First-principles data

| Crystal | Space group | Functional | Remark | Directional harmonic mean hole mass ⟨1/m_h*⟩⁻¹ [m_e] |
|---|---|---|---|---|
| cubic perovskite calcium zirconate | - | DFT-PBE | doubtful | 1.304 |
| monoclinic InB5N3Sb3 | C2 | PBE+D3(BJ) | - | 0.204 |